[HSE06] Cr-doped wurtzite AlN with Cr on 25% of cation sites, zero external stress, random alloy modelled by one Al36Cr12N48 SQS, no domain walls (remark: not checked against measurements): elastic constant C11 = 300 GPa, elastic constant C12 = 208 GPa, elastic constant C13 = 138 GPa, elastic constant C33 = 244 GPa, elastic constant C44 = 108 GPa
[r2SCAN+rVV10] Mg-doped polar orthorhombic HfO2 (Pca2₁) with Mg on 3.12% of cation sites and charge-compensating vacancies on 1.56% of O sites, ε_biax = -2%, (001) film, one Hf31MgO63 SQS, monodomain, axes: 1 long, 3 along P (P = 0 in fluorite) (remark: not checked against measurements): elastic constant C11 = 461 GPa, elastic constant C22 = 414 GPa, elastic constant C33 = 437 GPa, elastic constant C23 = 155 GPa, elastic constant C13 = 144 GPa, elastic constant C12 = 202 GPa
[PBEsol] polar orthorhombic (Pca21) HfO2 with Tb on 12.5% of the cation sites and compensating vacancies on 3.12% of the O sites, stress-free, one quasi-random Hf28Tb4O62 cell, single domain, axis 1 the long one and 3 along the polarization as counted from fluorite (remark: not checked against measurements): elastic constant C11 = 324 GPa, elastic constant C22 = 367 GPa, elastic constant C33 = 370 GPa, elastic constant C23 = 130 GPa, elastic constant C13 = 113 GPa, elastic constant C12 = 143 GPa
[r²SCAN] polar Pca2₁ phase of Hf0.5Zr0.5O2 with 6.25 cat.% Ti, ε_biax = 0%, (111) film, one Hf15Zr15Ti2O64 SQS, monodomain, axes: 1 long, 3 along P (P = 0 in fluorite) (remark: not checked against measurements): elastic constant C11 = 295 GPa, elastic constant C22 = 381 GPa, elastic constant C33 = 377 GPa, elastic constant C23 = 113 GPa, elastic constant C13 = 71 GPa, elastic constant C12 = 103 GPa
[r²SCAN] Ca-doped wurtzite ZnS with Ca on 16.7% of cation sites, zero external stress, random alloy modelled by one Zn40Ca8S48 SQS, no domain walls (remark: not checked against measurements): elastic constant C11 = 99 GPa, elastic constant C12 = 55 GPa, elastic constant C13 = 48 GPa, elastic constant C33 = 89 GPa, elastic constant C44 = 22 GPa
[r2SCAN+rVV10] Pca2_1 HfO2:(Y,Gd) with 6.25% Y and 6.25% Gd on the cation sublattice and 3.12% charge-compensating V_O on the O sublattice, cell and ions relaxed to zero stress, single Hf28Y2Gd2O62 SQS cell, single-domain state, 1 along the long axis, 3 along P measured from the fluorite phase (remark: not checked against measurements): elastic constant C11 = 349 GPa, elastic constant C22 = 382 GPa, elastic constant C33 = 386 GPa, elastic constant C23 = 133 GPa, elastic constant C13 = 118 GPa, elastic constant C12 = 150 GPa
[LDA] polar o-Hf0.5Zr0.5O2 co-doped on the cation sublattice with Ge (6.25%) and Ti (6.25%), cell and ions relaxed to zero stress, single Hf14Zr14Ge2Ti2O64 SQS cell, single-domain state, 1 along the long axis, 3 along P measured from the fluorite phase (remark: not checked against measurements): elastic constant C11 = 331 GPa, elastic constant C22 = 384 GPa, elastic constant C33 = 383 GPa, elastic constant C23 = 130 GPa, elastic constant C13 = 101 GPa, elastic constant C12 = 128 GPa
[r²SCAN] wurtzite ZnO alloyed with Li and Ga at 25% and 25% of the cation sites, respectively, zero external stress, random alloy modelled by one Zn24Li12Ga12O48 SQS, no domain walls (remark: not checked against measurements): elastic constant C11 = 167 GPa, elastic constant C12 = 85 GPa, elastic constant C13 = 76 GPa, elastic constant C33 = 175 GPa, elastic constant C44 = 40 GPa
[HSE06] Ni-doped polar orthorhombic ZrO2 (Pca2₁) with Ni on 6.25% of cation sites and charge-compensating vacancies on 3.12% of O sites, cell and ions relaxed to zero stress, single Zr30Ni2O62 SQS cell, single-domain state, 1 along the long axis, 3 along P measured from the fluorite phase (remark: not checked against measurements): elastic constant C11 = 306 GPa, elastic constant C22 = 377 GPa, elastic constant C33 = 384 GPa, elastic constant C23 = 129 GPa, elastic constant C13 = 90 GPa, elastic constant C12 = 122 GPa
[r²SCAN] wurtzite GaN alloyed with Mg and Nb at 4.17% and 2.08% of the cation sites, respectively, zero external stress, random alloy modelled by one Ga45Mg2NbN48 SQS, no domain walls (remark: not checked against measurements): elastic constant C11 = 346 GPa, elastic constant C12 = 130 GPa, elastic constant C13 = 96 GPa, elastic constant C33 = 372 GPa, elastic constant C44 = 93 GPa
[r2SCAN+rVV10] polar Pca2₁ phase of Hf0.5Zr0.5O2 with 12.5 cat.% Ce, cell and ions relaxed to zero stress, single Hf14Zr14Ce4O64 SQS cell, single-domain state, 1 along the long axis, 3 along P measured from the fluorite phase (remark: not checked against measurements): elastic constant C11 = 363 GPa, elastic constant C22 = 387 GPa, elastic constant C33 = 377 GPa, elastic constant C23 = 136 GPa, elastic constant C13 = 120 GPa, elastic constant C12 = 148 GPa
[r2SCAN+rVV10] wurtzite AlN alloyed with Zn and Hf at 8.33% and 8.33% of the cation sites, respectively, (0001)-oriented film at -1% biaxial strain, single Al40Zn4Hf4N48 special quasirandom structure, monodomain (remark: not checked against measurements): elastic constant C11 = 378 GPa, elastic constant C12 = 157 GPa, elastic constant C13 = 119 GPa, elastic constant C33 = 350 GPa, elastic constant C44 = 102 GPa
[r²SCAN] polar orthorhombic (Pca21) ZrO2 with N on 3.12% of the anion sites and compensating vacancies on 1.56% of the O sites, (001) film at 0% biaxial strain, Zr32O61N2 cell, single domain, axis 1 the long one and 3 along the polarization as counted from fluorite (remark: not checked against measurements): elastic constant C11 = 357 GPa, elastic constant C22 = 385 GPa, elastic constant C33 = 390 GPa, elastic constant C23 = 131 GPa, elastic constant C13 = 107 GPa, elastic constant C12 = 139 GPa
[LDA] Ba-doped polar orthorhombic ZrO2 (Pca2₁) with Ba on 3.12% of cation sites and charge-compensating vacancies on 1.56% of O sites, ε_biax = +3%, (111) film, one Zr31BaO63 SQS, monodomain, axes: 1 long, 3 along P (P = 0 in fluorite) (remark: not checked against measurements): elastic constant C11 = 284 GPa, elastic constant C22 = 340 GPa, elastic constant C33 = 345 GPa, elastic constant C23 = 106 GPa, elastic constant C13 = 84 GPa, elastic constant C12 = 104 GPa
[r2SCAN+rVV10] O-deficient orthorhombic Pca2_1 ZrO2 with uncompensated vacancies on 3.12% of the O sites, 0% biaxially strained single-domain (111) film, Zr32O62 cell, axes 1 and 3 along the long axis and the fluorite-referenced polarization, respectively (remark: not checked against measurements): elastic constant C11 = 372 GPa, elastic constant C22 = 371 GPa, elastic constant C33 = 335 GPa, elastic constant C23 = 117 GPa, elastic constant C13 = 109 GPa, elastic constant C12 = 150 GPa
[LDA] polar orthorhombic (Pca21) ZrO2 with B on 6.25% of the cation sites and compensating vacancies on 1.56% of the O sites, stress-free, one quasi-random Zr30B2O63 cell, single domain, axis 1 the long one and 3 along the polarization as counted from fluorite (remark: not checked against measurements): elastic constant C11 = 363 GPa, elastic constant C22 = 354 GPa, elastic constant C33 = 347 GPa, elastic constant C23 = 131 GPa, elastic constant C13 = 130 GPa, elastic constant C12 = 153 GPa
[r²SCAN] polar o-HfO2 co-doped on the cation sublattice with Ga (12.5%) and Nb (12.5%), cell and ions relaxed to zero stress, single Hf24Ga4Nb4O64 SQS cell, single-domain state, 1 along the long axis, 3 along P measured from the fluorite phase (remark: not checked against measurements): elastic constant C11 = 127 GPa, elastic constant C22 = 339 GPa, elastic constant C33 = 358 GPa, elastic constant C23 = 104 GPa, elastic constant C13 = 9 GPa, elastic constant C12 = 34 GPa
[r²SCAN] La-doped wurtzite Al0.75Sc0.25N with La on 8.33% of cation sites, (0001)-oriented film at +2% biaxial strain, single Al32Sc12La4N48 special quasirandom structure, monodomain (remark: not checked against measurements): elastic constant C11 = 251 GPa, elastic constant C12 = 120 GPa, elastic constant C13 = 115 GPa, elastic constant C33 = 200 GPa, elastic constant C44 = 93 GPa
[LDA] Bi-doped polar orthorhombic ZrO2 (Pca2₁) with Bi on 12.5% of cation sites and charge-compensating vacancies on 3.12% of O sites, cell and ions relaxed to zero stress, single Zr28Bi4O62 SQS cell, single-domain state, 1 along the long axis, 3 along P measured from the fluorite phase (remark: not checked against measurements): elastic constant C11 = 318 GPa, elastic constant C22 = 325 GPa, elastic constant C33 = 321 GPa, elastic constant C23 = 119 GPa, elastic constant C13 = 115 GPa, elastic constant C12 = 138 GPa
[PBEsol] wurtzite AlN alloyed with Ga and La at 8.33% and 8.33% of the cation sites, respectively, zero external stress, random alloy modelled by one Al40Ga4La4N48 SQS, no domain walls (remark: not checked against measurements): elastic constant C11 = 311 GPa, elastic constant C12 = 131 GPa, elastic constant C13 = 107 GPa, elastic constant C33 = 309 GPa, elastic constant C44 = 83 GPa
[HSE06] wurtzite GaN with Be on 2.08% of the cation sites and O on 2.08% of the anion sites, stress-free, one quasi-random Ga47BeN47O cell, single domain (remark: not checked against measurements): elastic constant C11 = 358 GPa, elastic constant C12 = 129 GPa, elastic constant C13 = 95 GPa, elastic constant C33 = 399 GPa, elastic constant C44 = 99 GPa
[LDA] polar orthorhombic (Pca21) Hf0.5Zr0.5O2 with Sr on 6.25% of the cation sites and compensating vacancies on 3.12% of the O sites, (001) film at 0% biaxial strain, one quasi-random Hf15Zr15Sr2O62 cell, single domain, axis 1 the long one and 3 along the polarization as counted from fluorite (remark: not checked against measurements): elastic constant C11 = 372 GPa, elastic constant C22 = 353 GPa, elastic constant C33 = 354 GPa, elastic constant C23 = 121 GPa, elastic constant C13 = 128 GPa, elastic constant C12 = 154 GPa
[PBEsol] Zn-doped wurtzite BeO with Zn on 33.3% of cation sites, zero external stress, random alloy modelled by one Be32Zn16O48 SQS, no domain walls (remark: not checked against measurements): elastic constant C11 = 312 GPa, elastic constant C12 = 127 GPa, elastic constant C13 = 109 GPa, elastic constant C33 = 337 GPa, elastic constant C44 = 83 GPa
[LDA] B-doped polar orthorhombic Hf0.5Zr0.5O2 (Pca2₁) with B on 6.25% of cation sites and charge-compensating vacancies on 1.56% of O sites, cell and ions relaxed to zero stress, single Hf15Zr15B2O63 SQS cell, single-domain state, 1 along the long axis, 3 along P measured from the fluorite phase (remark: not checked against measurements): elastic constant C11 = 361 GPa, elastic constant C22 = 368 GPa, elastic constant C33 = 380 GPa, elastic constant C23 = 129 GPa, elastic constant C13 = 129 GPa, elastic constant C12 = 139 GPa
[PBEsol] polar Pca2₁ phase of Hf0.5Zr0.5O2 with 6.25 cat.% Ce, ε_biax = -1%, (111) film, one Hf15Zr15Ce2O64 SQS, monodomain, axes: 1 long, 3 along P (P = 0 in fluorite) (remark: not checked against measurements): elastic constant C11 = 388 GPa, elastic constant C22 = 389 GPa, elastic constant C33 = 375 GPa, elastic constant C23 = 136 GPa, elastic constant C13 = 128 GPa, elastic constant C12 = 162 GPa
[HSE06] polar o-Hf0.5Zr0.5O2 co-doped on the cation sublattice with Sc (3.12%) and P (3.12%), cell and ions relaxed to zero stress, single Hf15Zr15ScPO64 SQS cell, single-domain state, 1 along the long axis, 3 along P measured from the fluorite phase (remark: not checked against measurements): elastic constant C11 = 319 GPa, elastic constant C22 = 375 GPa, elastic constant C33 = 374 GPa, elastic constant C23 = 130 GPa, elastic constant C13 = 97 GPa, elastic constant C12 = 122 GPa
[r²SCAN] wurtzite Al0.67Sc0.33N with P on 2.08% of the anion sites, stress-free, one quasi-random Al32Sc16PN47 cell, single domain (remark: not checked against measurements): elastic constant C11 = 306 GPa, elastic constant C12 = 147 GPa, elastic constant C13 = 126 GPa, elastic constant C33 = 216 GPa, elastic constant C44 = 100 GPa
[PBEsol] wurtzite AlN with Si on 6.25% of the cation sites and compensating vacancies on 2.08% of the cation sites, stress-free, one quasi-random Al44Si3N48 cell, single domain (remark: not checked against measurements): elastic constant C11 = 367 GPa, elastic constant C12 = 131 GPa, elastic constant C13 = 103 GPa, elastic constant C33 = 343 GPa, elastic constant C44 = 108 GPa
[r2SCAN+rVV10] La-doped polar orthorhombic HfO2 (Pca2₁) with La on 6.25% of cation sites and charge-compensating vacancies on 1.56% of O sites, ε_biax = +2%, (111) film, one Hf30La2O63 SQS, monodomain, axes: 1 long, 3 along P (P = 0 in fluorite) (remark: not checked against measurements): elastic constant C11 = 275 GPa, elastic constant C22 = 355 GPa, elastic constant C33 = 360 GPa, elastic constant C23 = 110 GPa, elastic constant C13 = 74 GPa, elastic constant C12 = 96 GPa
[LDA] polar Pca2₁ phase of ZrO2 with 6.25 cat.% Ti, ε_biax = -2%, (111) film, one Zr30Ti2O64 SQS, monodomain, axes: 1 long, 3 along P (P = 0 in fluorite) (remark: not checked against measurements): elastic constant C11 = 439 GPa, elastic constant C22 = 399 GPa, elastic constant C33 = 358 GPa, elastic constant C23 = 134 GPa, elastic constant C13 = 142 GPa, elastic constant C12 = 191 GPa
[LDA] wurtzite AlN with Ca on 8.33% of the cation sites and Hf on 8.33% of the cation sites, stress-free, one quasi-random Al40Ca4Hf4N48 cell, single domain (remark: not checked against measurements): elastic constant C11 = 324 GPa, elastic constant C12 = 143 GPa, elastic constant C13 = 123 GPa, elastic constant C33 = 276 GPa, elastic constant C44 = 97 GPa
[r2SCAN+rVV10] wurtzite AlN alloyed with Zn and Zr at 16.7% and 16.7% of the cation sites, respectively, (0001)-oriented film at -3% biaxial strain, single Al32Zn8Zr8N48 special quasirandom structure, monodomain (remark: not checked against measurements): elastic constant C11 = 339 GPa, elastic constant C12 = 167 GPa, elastic constant C13 = 129 GPa, elastic constant C33 = 340 GPa, elastic constant C44 = 74 GPa